Simulation summary

compound	space group	system	theory	result	observed
CoAuGeSi	Pmn21	(010) biaxial strain, ε = -2.4%	GGA-PBEsol	lattice constant a 3.486 Å; lattice constant b 5.641 Å; lattice constant c 5.836 Å; density 10.32 g/cm³; mean distance to the nearest neighbour 2.360 Å; shortest distance from Au to its first shell of neighbours 2.367 Å	-
InGaSeTe	Cm	(100) biaxial strain, ε = -1%	GGA-PBEsol	lattice constant a 17.89 Å; lattice constant b 4.111 Å; lattice constant c 8.143 Å; density 6.677 g/cm³; mean distance to the nearest neighbour 2.824 Å; shortest distance from Ga to its first shell of neighbours 2.761 Å	-
Mn2Sb2O5	P-3m1	P = 4.5 GPa	rev-vdW-DF2	lattice constant a 3.316 Å; lattice constant c 12.21 Å; density 6.188 g/cm³; mean distance to the nearest neighbour 2.194 Å; shortest distance from Sb to its first shell of neighbours 2.176 Å; longest distance from Sb to its first shell of neighbours 2.176 Å	-
CuCo2O2S2	Imma	-0.5% uniaxial deformation along [001]	GGA-PBEsol	lattice constant a 5.881 Å; lattice constant b 6.515 Å; lattice constant c 8.408 Å; density 5.723 g/cm³; mean distance to the nearest neighbour 2.020 Å; shortest distance from Cu to its first shell of neighbours 2.081 Å	-
corundum-type In2O3	R-3c	-	GGA-PBE	lattice constant a 5.565 Å; lattice constant c 14.72 Å; density 7.007 g/cm³; mean distance to the nearest neighbour 2.151 Å	a = 5.49, c = 14.52 Å (corundum type), density 7.3115 g/cm³ (α, corundum)
Cu2PbGeS4	I-4	(001) biaxial strain, ε = -1.2%	r²SCAN	lattice constant a 5.467 Å; lattice constant c 11.55 Å; density 5.148 g/cm³; mean distance to the nearest neighbour 2.346 Å; shortest distance from Cu to its first shell of neighbours 2.331 Å; longest distance from Cu to its first shell of neighbours 2.356 Å	-
RuCo2NiSi8	C2/m	at 12 GPa	GGA-PBE	lattice constant a 12.59 Å; lattice constant b 3.737 Å; lattice constant c 6.566 Å; density 5.475 g/cm³; mean distance to the nearest neighbour 2.279 Å; shortest distance from Ni to its first shell of neighbours 2.289 Å	-
CoPdSi2	P21	-3% biaxial strain in the (001) plane	GGA-PBEsol	lattice constant a 4.452 Å; lattice constant b 4.474 Å; lattice constant c 4.829 Å; density 7.651 g/cm³; mean distance to the nearest neighbour 2.350 Å; shortest distance from Pd to its first shell of neighbours 2.405 Å	-